Simulation summary

Al$_{6}$GaP$_{3}$As$_{4}$ (P$\bar{1}$), neutral V$_\text{Al}$ (next to 3 As and 3 P), 28 atoms per supercell / WC / density of states within about 0.4 eV of the Fermi level: 0.424 states/eV per atom
yttrium iridium gold carbide (Y$_{2}$IrAuC) (P4/mmm), Ni$_\text{Au}$, x_Ni = 12.5% / r2SCAN+SOC / density of states within about 0.4 eV of the Fermi level: 0.350 states/eV per atom
chromium tantalum carbide (Cr$_{2}$Ta$_{2}$C$_{3}$) (C2/m), (001) surface, 9.7-Å-thick slab / r2SCAN / net magnetic moment: 0.61 μB per atom
intermetallic CaLaAuCu (F$\bar{4}$3m) / WC / density of states within about 0.4 eV of the Fermi level: 0.666 states/eV per atom
intermetallic Sr$_{2}$Pd$_{3}$InSn$_{4}$ (P$\bar{4}$m2) / BEEF-vdW / density of states within about 0.4 eV of the Fermi level: 0.443 states/eV per atom
intermetallic Ag$_{5}$Al$_{4}$ (I4/mmm), neutral V$_\text{Ag}$ (next to 6 Ag and 6 Al), 27 atoms per supercell / r2SCAN+D3(BJ) / density of states within about 0.4 eV of the Fermi level: 0.318 states/eV per atom
KYTe2 (R-3m), (10-10) surface, 12.8 Å film / PBEsol / work function: 3.97 eV
manganese tin telluride (MnSn$_{4}$Te$_{5}$) (I4) / PBEsol+SOC (remark: not the ground state) / largest spin moment on one atom: 4.229 μB / largest orbital moment on one atom, in size: 0.032 μB